rutile-type silica was studied in BKS (force field), where its relative energy E_rel (reference: P3121 structure) equals -50.71 meV/atom. hexagonal beryllium fluoride (space group P6222) was studied in DFT-PBEsol, where its relative energy E_rel (reference: P3121 structure) equals 2.94 meV/atom.